## Be3CdZn3Se7 (R3m)
r2SCAN results
volume: 21.1 Å3/atom

## ordered Sn0.5Ge0.5Te0.75Se1.25 (P1)
WC results
remark: doubtful: it includes the strain energy of another functional's geometry
E_mix (ref. SnGeSe4 and SnGeTe4, both P-42c): -16.97 meV atom⁻¹

## CdSnSe (P3m1)
LDA results
near-Fermi-level density of states (DOS, window half-width ≈ 0.2 eV): 0.337 states/eV per atom
average Fermi velocity: 7.928 10⁵ m/s
arithmetic mean of the Voigt and Reuss shear moduli: 21.41 GPa
isotropic Young's modulus in the Voigt–Reuss–Hill (VRH) scheme: 56.56 GPa
elastic tensor component C11: 80.77 GPa
elastic tensor component C12: 24.37 GPa

## ordered HgS0.75Te0.25 (Amm2)
LDA results
formation energy from the elements: -0.19 eV atom⁻¹